First-principles data

Crystal, Symmetry, Theory, ⟨m_h*⟩ [mₑ]
niobium fluoride (Nb₂F₅), Im3̄m, "r2SCAN+rVV10, averaged at 300 K", 25.88